DFT results

Task: estimate the DFT (PBEsol) result for the band of the C-H stretch of CH bonded to two C and Hf (5 modes per cell) at the reacting site before the step O-H* + (O)2Hf(C5H5)(NMe2)* → (O)3Hf(C5H5)* + HNMe2 (earlier: HfCp(NMe2)3 binds at O-H and loses NMe2 as HNMe2, then the grafted group loses NMe2 as HNMe2 to another O-H) on a-SiO2 terminated by OH at an areal density of 4.1 nm⁻² (in-plane cell area of 1.5 nm²) (remark: such values missed their lab check in r2SCAN+rVV10; one small patch, and a learned potential made the glass).
Answer: harmonic freq. (intensity-weighted avg.) 3146 cm⁻¹